Mg₄NSbCl₂ (space group I4̄m2) | DFT (PBEsol) | mean atomic volume 19.4 Å^3/atom